{"formula": "Mg on top of InP (001)", "xc": "r2SCAN", "specific interfacial energy [J/m²]": -0.357}
{"formula": "Ir on top of CdS (10-10)", "xc": "r2SCAN", "specific interfacial energy [J/m²]": 1.59}
{"formula": "Ru2Si on top of Si (001)", "xc": "r2SCAN", "specific interfacial energy [J/m²]": 0.0405}